DFT results

formula, symmetry, system, method, remark, result
unsupported 12-cation-layer HfO2 (100) slab cleaved from the antipolar Pbca phase, -, "indexed on a 10.0 × 5.2 × 5.0 Å cell, bare", r²SCAN+rVV10, not checked against measurements, "layer-averaged cation Bader charge (cation layer 1 from the surface, mean of top and bottom) 2.57 e; layer-averaged cation Bader charge (cation layer 2 from the surface, mean of top and bottom) 2.65 e; layer-averaged cation Bader charge (cation layer 3 from the surface, mean of top and bottom) 2.66 e; layer-averaged cation Bader charge (cation layer 4 from the surface, mean of top and bottom) 2.66 e; layer-averaged cation Bader charge (cation layer 5 from the surface, mean of top and bottom) 2.66 e; layer-averaged cation Bader charge (cation layer 6 from the surface, mean of top and bottom) 2.66 e"
amorphous Ga-Zn-O with Ga:Zn = 1:5, -, "Zn atom (bonded to 3 O; 3.78 Å from the defect) at an O vacancy holding two H (charge +2; as one H on metal and a hydroxyl; the missing O was bonded to 4 Zn; nearest metals Zn at 2.1 Å, Zn at 2.2 Å, Zn at 2.3 Å, Zn at 2.8 Å and Zn at 3.7 Å)", r2SCAN, such values missed their lab check; a learned potential made the glass, C_Q(⁶⁷Zn) 51.9 MHz; asymmetry η_Q of the quadrupole coupling tensor 0.18
4-formula-unit SrTiO3 perovskite supercell with 1 Zr substituted for Ti, -, "(001) film at -3% biaxial strain, space group P4", r²SCAN+rVV10, not checked against measurements; for one orientation of the dopants, theoretical band gap 2.60 eV
"NO(ads) on θ-phase CuAl2(001), Al termination", -, 1.46 nm² cell, rev-vdW-DF2, the surface itself rearranges, work function for an areal density of 5.5 adsorbates per nm² 5.29 eV; average net Bader charge on each adsorbate at 5.5 nm^-2 -2.49 e; work function for an areal density of 6.8 adsorbates per nm² 5.14 eV; average net Bader charge on each adsorbate at 6.8 nm^-2 -2.48 e
beta-Si3N4, P63/m, "C on N's site, on the N site with 3 Si neighbours at a mean 1.73 Å, net spin 1 μB at charge 0 and 0 μB at charge -1, in a metastable form at charge -1", HSE06, such energies were too low in their lab check, "vertical emission energy for recombination of a conduction band electron with the defect in charge state 0 2.44 eV; vertical photoionization energy for electron emission from charge state -1 4.13 eV; photon energy of vertical emission on hole capture at charge -1, if radiative 1.64 eV; vertical hole photoionization energy of the defect in charge state 0 3.32 eV"
wurtzite Al0.67Sc0.33N with La on 4.17% of the cation sites, -, "stress-free, one quasi-random Al30Sc16La2N48 cell", HSE06, -, "ε_⊥^S (static, E ⊥ c) 10.05; static dielectric tensor component ε_33 at fixed strain 14.13"
T-phase (P42/nmc) ZrO2 (110) film with 7 layers of metal ions and vacuum on both sides, -, "indexed on a 3.6 × 3.6 × 5.2 Å cell, bare", r²SCAN+rVV10, not checked against measurements; it may have no barrier to the lower form; only metastable; the k-mesh can miss a band edge, ionization energy averaged over both surfaces 7.43 eV; χ (mean of both faces) 3.79 eV; theoretical band gap (counting any surface states) 3.65 eV
"bare Ru(0001) vs. methylated a-SiO2 as a SiOCH model (2.8 nm⁻² Si-CH3, 1.4 nm⁻² OH)", -, "initial uptake of RuO4 after the inhibitor trimethylamine (100 Pa; a full layer wherever it stays), precursor at 10 Pa", transition-state theory on rev-vdW-DF2//r²SCAN+rVV10 (no better than guessing on published processes), "this method missed its lab check on sticking probabilities; first steps on ideal surfaces, not a film's selectivity; one patch of a glass that a learned potential made; the slab may have a lower form; this approach missed its lab check on selectivity; uptake on Ru(0001) may be too high; uptake on SiOCH may be too low", log10 of the uptake rate ratio of Ru(0001) to SiOCH at 150 °C 13.8; log10 of the uptake rate ratio of Ru(0001) to SiOCH at 250 °C 11.9; log10 of the uptake rate ratio of Ru(0001) to SiOCH at 350 °C 10.6
amorphous Ga-Zn oxide (Ga:Zn = 5:1), -, "12 Zn atoms, defect-free, quenched sample 1", r2SCAN, such values missed their lab check; a learned potential made the glass, "mean absolute C_Q(⁶⁷Zn) (all sites) 21.5 MHz; mean abs(C_Q) of ⁶⁷Zn (7 sites, Zn–O CN = 4) 23.8 MHz; mean abs(C_Q) of ⁶⁷Zn (5 sites, Zn–O CN = 5) 18.2 MHz"
"α-phase Al2O3(0001) surface after hydroxylation, with an areal density of bridging OH of 15.3 nm⁻²", -, "reaction O-H* + SiMe3Cl → O-SiMe3* + HCl (first ligand exchange), 1.37 nm² cell", HSE06-D3(BJ)//r²SCAN+rVV10, not checked against measurements, "precursor-state adsorption energy before reaction (negative = bound) -0.62 eV; energy of the separated products relative to the separated reactants 0.20 eV; E(separated products, best site found) − E(separated reactants) 0.02 eV"
free-standing 1T-PtSe2 monolayer with Ni at the Pt site, -, -, rev-vdW-DF2, -, most stable charge state for E_F at midgap 0.00 e
gas-phase dissociative electron attachment e⁻ + AlH2Et → AlHEt + H⁻, -, -, r²SCAN-D4//ωB97X-D3(BJ), not checked against measurements, minimum energy thermochemically required for the reaction at 0 K 2.74 eV